[r2SCAN] zirconium tantalum carbide Zr3TaC4 (Cmmm): ε2^inter(0.5 eV) = 8.7, ε2^inter(0.75 eV) = 8.0, ε2^inter(1 eV) = 6.4, ε2^inter(1.25 eV) = 5.8, ε2^inter(1.5 eV) = 5.9, ε2^inter(2 eV) = 10
[r2SCAN] intermetallic V5Zn (C2/m): ε2^inter(0.5 eV) = 116, ε2^inter(0.75 eV) = 72, ε2^inter(1 eV) = 51, ε2^inter(1.25 eV) = 40, ε2^inter(1.5 eV) = 32, ε2^inter(2 eV) = 25
[r2SCAN] Fe2CoPd3 (Cmmm): ε2^inter(0.5 eV) = 27, ε2^inter(0.75 eV) = 25, ε2^inter(1 eV) = 29, ε2^inter(1.25 eV) = 32, ε2^inter(1.5 eV) = 31, ε2^inter(2 eV) = 24
[r2SCAN] intermetallic Mg2Rh3Ga (P-3m1): ε2^inter(3 eV) = 10, ε2^inter(5 eV) = 5.4
[r2SCAN] Ba2Mg4Ge3Bi (P-4m2): ε2^inter(0.5 eV) = 4.8, ε2^inter(0.75 eV) = 6.6, ε2^inter(1 eV) = 4.4, ε2^inter(1.25 eV) = 4.1, ε2^inter(1.5 eV) = 6.0, ε2^inter(2 eV) = 14
[r2SCAN+rVV10] La6As2P3Se (C2/m): ε2^inter(0.5 eV) = 0.53, ε2^inter(0.75 eV) = 0.21, ε2^inter(1 eV) = 0.20, ε2^inter(1.25 eV) = 1.2, ε2^inter(1.5 eV) = 4.0, ε2^inter(2 eV) = 6.9
[r2SCAN] Au2ZnGa (C2/c): ε2^inter(0.5 eV) = 108, ε2^inter(0.75 eV) = 78, ε2^inter(1 eV) = 57, ε2^inter(1.25 eV) = 44, ε2^inter(1.5 eV) = 34, ε2^inter(2 eV) = 22
[r2SCAN] intermetallic Ca3Cu4Al2 (C2/m): ε2^inter(3 eV) = 3.8, ε2^inter(5 eV) = 5.4
[r2SCAN+rVV10] ThAsTe (P4/nmm): ε2^inter(3 eV) = 11, ε2^inter(5 eV) = 11
[r2SCAN] Ca3Pt8Au (R3m): ε2^inter(3 eV) = 13, ε2^inter(5 eV) = 6.2
[r2SCAN] intermetallic Ag2Zn2Al (C2/c): ε2^inter(3 eV) = 16, ε2^inter(5 eV) = 2.7
[r2SCAN] intermetallic Mg6Ag2Zn (P-3m1): ε2^inter(3 eV) = 5.7, ε2^inter(5 eV) = 1.1
[r2SCAN] intermetallic LiPdCd (P3m1): ε2^inter(3 eV) = 8.7, ε2^inter(5 eV) = 3.4
[r2SCAN] indium selenide In8Se (I4/mmm): ε2^inter(0.5 eV) = 145, ε2^inter(0.75 eV) = 107, ε2^inter(1 eV) = 87, ε2^inter(1.25 eV) = 57, ε2^inter(1.5 eV) = 39, ε2^inter(2 eV) = 24
[r2SCAN] intermetallic Y2In3Sn3 (Pmmm): ε2^inter(3 eV) = 12, ε2^inter(5 eV) = 6.5
[r2SCAN] SrCa3Au (P21/m): ε2^inter(3 eV) = 2.2, ε2^inter(5 eV) = 2.4